Calculated properties

With RPBE//rev-vdW-DF2, we obtain for dissociation of adsorbed OH into H* and O* on Ru(0001) at an O precoverage of 11.8 nm⁻² (simulation cell of 1.02 nm² in the surface plane) (remark: the layer rearranges into a higher form than its reference, and a lower one may exist) a forward activation barrier from the adsorbed reactant of 1.42 eV, a reverse reaction barrier with respect to separately adsorbed products of 0.87 eV and a ΔΔE_TS (covered − clean, each vs. gas phase) of 0.91 eV.